Crystal; Symmetry; System; Method; Remark; Work function Φ [eV]
monoclinic Sn6AsTe3S2(010) surface; C2/m; film thickness 6.4 Å; r2SCAN; -; 4.4
orthorhombic Pd2B(110) surface; Pnnm; film thickness 6.9 Å; HSE06; -; 4.4
tetragonal SmCuSb2(100) surface; P4/nmm; film thickness 4.3 Å; PBEsol; -; 3.7
Sc4TiN5; I4/mmm; (110) surface, 6.6 Å film; optB88-vdW; -; 2.9
orthorhombic CoIn2(010) surface; Fddd; film thickness 7.0 Å; r2SCAN; doubtful; 4.1
NbNi2Sn; -; thin (110)-oriented layer, thickness ~11 Å, Pb replacing the outermost Sn atoms; BEEF-vdW; -; 4.5
tetragonal RhAg2Zn5(100) surface; I4/mmm; film thickness 5.9 Å; LDA; -; 4.3
rhombohedral Mg2LaZn2Sn2(11-20) surface; R-3m; film thickness 11.7 Å; HSE06; -; 3.7
tetragonal AgSn4(101) surface; P4/nbm; film thickness 4.4 Å; HSE06; -; 4.2
tetragonal PdCu4Zn5(110) surface; P4/mmm; film thickness 4.2 Å; r2SCAN+D3(BJ); doubtful: the cells may differ in a second way, such as a distortion that only some of them made, so their differences needn't come from the stated change; 4.6
tetragonal MoCr4(100) surface; I4/m; film thickness 9.7 Å; PBEsol; -; 4.4
monoclinic Ba3AuAg3(100) surface; C2/m; film thickness 11.2 Å; rMS-RPBEl; -; 2.2